Calculated properties

At the r2SCAN+U+rVV10 level, CoSb2O3Br2 in P-1 shows an elastic constant (C24) of -0.3 GPa, an elastic constant (C25) of 1.8 GPa, an elastic constant (C26) of -4.6 GPa, an elastic constant (C34) of -2.8 GPa, an elastic constant (C35) of 0.2 GPa and an elastic constant (C36) of 4.4 GPa.